Q: What does r2SCAN+D3(BJ) give for Cl4SSc4Se3 [Fmm2] (+2% equibiaxial strain in (001))?
A: The maximum distance from S to its first-shell neighbors is 2.646 angstrom and the strain perpendicular to the (001) plane is -1.054 %.

Task: estimate the PET-OMat-S (machine-learned potential) result for FeGeIrTi [I-4m2].
Answer: arithmetic mean of the Voigt and Reuss shear moduli 79.89 GPa, VRH Young's modulus 214.1 GPa, elastic constant C11 292.1 GPa, elastic constant C12 166.5 GPa, elastic constant C13 196.2 GPa and elastic constant C33 310.2 GPa

Task: estimate the vdW-DF3-opt2 result for Ag2Al2La [I4/mmm] (+3% [110] uniaxial strain) (remark: without LO-TO splitting).
Answer: maximum zone-center phonon frequency (no LO-TO splitting) 347 cm⁻¹

Q: What does GGA-PBEsol give for GeSi3 [P-6m2] (-3% equibiaxial strain in (0001))?
A: The E_strain is 26.31 meV/atom and the mean in-plane normal stress in the tension-positive convention is -7.130 GPa.